r2SCAN+rVV10 gives the etch step (*Ge)2GeBr2 + HBr(g) → (*Ge)GeBr3 + *GeH (HBr breaking the Ge-Ge back bond; once the site has reacted with 1 HBr) on bromine-passivated Ge(100)-2×1 surface with one bromine atom on each dimer atom (supercell cross-section 1.28 nm²) (remark: includes the strain of a crowded layer) a zero-point energy correction to the barrier relative to the adsorbed reactant of -0.05 eV, a transition-state ZPVE relative to that of the separated reactants of -0.03 eV, a ZPE(adsorbed reactant state) − ZPE(separated reactants) of 0.02 eV and a change in zero-point energy from the separated reactants to the product of 0.06 eV.